Simulation summary

## La2AgInS5 (No. 36)
r2SCAN results
Pugh ratio (K/G): 2.45
longitudinal speed of sound: 4.35 km/s
vt: 2.24 km/s
Debye velocity: 2.51 km/s
ΘD: 264 K
minimum lattice contribution to the thermal conductivity: 0.61 W/m·K

## Y2MgHf (No. 123)
r2SCAN results
remark: metallic, and in good metals electrons carry most of the heat
Pugh ratio (K/G): 1.55
longitudinal speed of sound: 4.02 km/s
vt: 2.37 km/s
Debye velocity: 2.62 km/s
ΘD: 259 K
minimum lattice contribution to the thermal conductivity: 0.54 W/m·K